Computed values

Task: estimate the r2SCAN molecular dynamics result for the recoil ejection of Cl from the surface of initially bare NiAl(110), then modified (added Cl: 8.7 per nm²) (kick along the outward normal to the Cl atom, which has 1 Cl-Ni and 2 Cl-Al bonds to the surface and is outermost, 0.92 nm² cell at 0 K, one trajectory after a recoil of 3.829 eV) (remark: the fragment may still share charge with the slab where its flight was stopped).
Answer: atomic-sphere magnetic moment of the Cl at t = 13.2 fs 0.00 μB, atomic-sphere magnetic moment of the Cl at t = 24.57 fs 0.00 μB, atomic-sphere magnetic moment of the Cl at t = 40.43 fs 0.00 μB, atomic-sphere magnetic moment of the Cl at t = 55.98 fs 0.00 μB, atomic-sphere magnetic moment of the Cl at t = 78.04 fs 0.00 μB and atomic-sphere magnetic moment of the Cl at t = 101.41 fs 0.36 μB

Task: estimate the r2SCAN molecular dynamics result for the recoil ejection of Cl from the surface of initially bare amorphous HfO2, then modified (added HCl: 0.8 per nm²) (kick along the outward normal to the Cl atom, which has 1 Cl-Hf bond to the surface and is outermost, 1.19 nm² cell at 0 K, one trajectory after a recoil of 6.135 eV) (remark: a learned potential made the glass).
Answer: atomic-sphere magnetic moment of the Cl at t = 10.3 fs 0.00 μB, atomic-sphere magnetic moment of the Cl at t = 19.3 fs 0.00 μB, atomic-sphere magnetic moment of the Cl at t = 29.8 fs 0.00 μB, atomic-sphere magnetic moment of the Cl at t = 41.8 fs 0.00 μB, atomic-sphere magnetic moment of the Cl at t = 55.3 fs 0.00 μB and atomic-sphere magnetic moment of the Cl at t = 70.3 fs 0.00 μB